gaseous La(iPr-fmd), name: (N,N'-diisopropylformamidinato)lanthanum by ωB97M-V//ωB97X-D3(BJ) -> La 5d character of the excess-electron orbital in the relaxed anion 90 %, fraction of the relaxed anion's excess-electron orbital outside the occupied free-atom shells 8 %, excess-electron orbital RMS radius (optimised anion) 2.0 angstrom
gaseous LaBr, name: lanthanum monobromide by ωB97M-V//ωB97X-D3(BJ) -> La 5d character of the excess-electron orbital in the relaxed anion 80 %, La 6s character of the excess-electron orbital in the relaxed anion 11 %, fraction of the relaxed anion's excess-electron orbital outside the occupied free-atom shells 8 %, excess-electron orbital RMS radius (optimised anion) 2.0 angstrom